{"formula": "monoclinic AgSbO3", "sg": "C2/m", "case": "bismuth-on-antimony substitution, 1 in 6", "xc": "GGA-PBEsol", "ΔE_sub [eV]": 2.12}
{"formula": "orthorhombic ordered AlP0.125As0.75Sb0.125", "sg": "Pmm2", "case": "tin-on-phosphorus substitution, 1 in 4", "xc": "r²SCAN+SOC", "remark": "doubtful: it includes the strain energy of another functional's geometry", "ΔE_sub [eV]": 2.68}
{"formula": "Pb2SnS2Se", "sg": "P-3m1", "case": "Sb substituting for Se, 1 in 4", "xc": "vdW-DF2", "remark": "doubtful: it includes the strain energy of another functional's geometry", "ΔE_sub [eV]": 2.20}
{"formula": "Ba2Ag", "sg": "P31m", "case": "Pd substituting for Ag (site 1 of 2), 1 in 9", "xc": "r²SCAN+SOC", "remark": "doubtful: it includes the strain energy of another functional's geometry", "ΔE_sub [eV]": -0.80}
{"formula": "hexagonal BaSi4O9", "sg": "P-6c2", "case": "zinc-on-silicon substitution (6-fold site), 1 in 8", "xc": "r²SCAN-L", "remark": "doubtful: it includes the strain energy of another functional's geometry", "ΔE_sub [eV]": 7.74}
{"formula": "tetragonal In6AsSb5", "sg": "P4mm", "case": "lead-on-indium substitution (next to 2 In and 8 Sb), 1 in 12", "xc": "GGA-PBEsol", "ΔE_sub [eV]": 0.21}
{"formula": "pyrite-type MgO2", "case": "silver-on-magnesium substitution, 1 in 16", "xc": "HSE06 hybrid DFT", "remark": "doubtful: it includes the strain energy of another functional's geometry", "ΔE_sub [eV]": 6.95}
{"formula": "tetragonal Tl2MgSiSe4", "sg": "I-42m", "case": "arsenic-on-selenium substitution, 1 in 16", "xc": "PET-OMat-S+D3(BJ) (machine-learned potential)", "ΔE_sub [eV]": 1.83}
{"formula": "rhombohedral BaTiO3", "sg": "R3m", "case": "Ge substituting for O, 1 in 21", "xc": "MACE-MPA-0 (machine-learned potential)", "ΔE_sub [eV]": 8.45}
{"formula": "monoclinic Sn3HfS7Se", "sg": "Cm", "case": "arsenic-on-sulfur substitution (site 5 of 7), 1 in 14", "xc": "r2SCAN meta-GGA", "remark": "doubtful: it includes the strain energy of another functional's geometry", "ΔE_sub [eV]": 2.15}
{"formula": "monoclinic Zn2HgSSe2", "sg": "Pm", "case": "aluminum-on-zinc substitution (site 2 of 4), 1 in 8", "xc": "PBEsol+D3(BJ)", "remark": "doubtful: it includes the strain energy of another functional's geometry", "ΔE_sub [eV]": 0.43}
{"formula": "rhombohedral TaBiBa2O6", "case": "zirconium-on-bismuth substitution, 1 in 4", "xc": "MACE-MPA-0 (machine-learned potential)", "ΔE_sub [eV]": -5.40}
{"formula": "MgO", "sg": "Fm-3m", "case": "Cr substituting for Mg, 1 in 27", "xc": "GAM", "ΔE_sub [eV]": 2.69}
{"formula": "orthorhombic V3C", "sg": "Cmcm", "case": "sulfur-on-carbon substitution, 1 in 6", "xc": "HSE06 hybrid DFT", "ΔE_sub [eV]": -0.63}
{"formula": "tetragonal Co2RhFe", "sg": "I-4m2", "case": "nickel-on-rhodium substitution, 1 in 8", "xc": "GGA-PBEsol", "ΔE_sub [eV]": -0.25}
{"formula": "rhombohedral Sb2Se2Te", "sg": "R3m", "case": "bromine-on-tellurium substitution, 1 in 7", "xc": "HSE06+D3(BJ)", "ΔE_sub [eV]": 0.06}
{"formula": "Mg2Rh5GaB2", "sg": "P4/mbm", "case": "C substituting for B, 1 in 8", "xc": "GGA-PBEsol", "ΔE_sub [eV]": 1.81}
{"formula": "Si-III", "case": "cadmium at a substitutional site, 1 in 64", "xc": "vdW-DF3-opt2", "remark": "doubtful: it includes the strain energy of another functional's geometry", "ΔE_sub [eV]": 1.18}
{"formula": "tetragonal Sc8GeAs5", "sg": "I-4", "case": "yttrium-on-scandium substitution (site 2 of 2), 1 in 16", "xc": "r2SCAN meta-GGA", "ΔE_sub [eV]": 0.04}
{"formula": "tetragonal Ag3PdHf2", "sg": "P4mm", "case": "platinum-on-palladium substitution, 1 in 4", "xc": "r2SCAN meta-GGA", "ΔE_sub [eV]": -0.76}
{"formula": "monoclinic SnPb3S4", "sg": "P2_1/m", "case": "lithium-on-lead substitution (site 2 of 3), 1 in 12", "xc": "rev-vdW-DF2", "remark": "doubtful", "ΔE_sub [eV]": -0.50}
{"formula": "trigonal Sn2Ge9Si", "sg": "P3m1", "case": "antimony-on-germanium substitution (site 7 of 9), 1 in 36", "xc": "r2SCAN meta-GGA", "remark": "doubtful", "ΔE_sub [eV]": 0.55}
{"formula": "hexagonal SbSeCl", "sg": "P6_3mc", "case": "arsenic-on-selenium substitution, 1 in 18", "xc": "r²SCAN+D3(BJ)", "ΔE_sub [eV]": 1.35}
{"formula": "tetragonal In2S2Se", "sg": "I4_1md", "case": "phosphorus-on-sulfur substitution, 1 in 16", "xc": "HSE06 hybrid DFT", "ΔE_sub [eV]": 2.18}
{"formula": "orthorhombic InS", "sg": "Pnnm", "case": "calcium-on-indium substitution, 1 in 16", "xc": "r2SCAN meta-GGA", "ΔE_sub [eV]": -1.31}
{"formula": "CsRbTl2I4", "sg": "P2/m", "case": "Pb substituting for Tl (site 1 of 2), 1 in 8", "xc": "HSE06 hybrid DFT", "ΔE_sub [eV]": 1.62}
{"formula": "tetragonal AgRaLiAs2", "sg": "I-4m2", "case": "lead-on-arsenic substitution, 1 in 10", "xc": "SOGGA11", "ΔE_sub [eV]": 1.05}
{"formula": "BeAg2SnS4", "sg": "I-4", "case": "Ge substituting for Sn, 1 in 4", "xc": "GGA-PBEsol", "ΔE_sub [eV]": 0.08}
{"formula": "trigonal Al3Sc9O2", "sg": "P-3m1", "case": "zinc-on-aluminum substitution (site 1 of 2), 1 in 6", "xc": "PET-OMAD-S (machine-learned potential)", "ΔE_sub [eV]": 0.43}
{"formula": "tetragonal NiRu2Nb", "sg": "P4/mmm", "case": "hafnium-on-niobium substitution, 1 in 8", "xc": "GGA-PBEsol", "ΔE_sub [eV]": -0.32}
{"formula": "monoclinic BiScK2Te4", "sg": "P2/m", "case": "lead-on-bismuth substitution, 1 in 4", "xc": "PET-OMat-S (machine-learned potential)", "ΔE_sub [eV]": 0.03}
{"formula": "Ca4Cu", "sg": "P-1", "case": "Ag substituting for Cu, 1 in 6", "xc": "HSE06 hybrid DFT", "ΔE_sub [eV]": -0.43}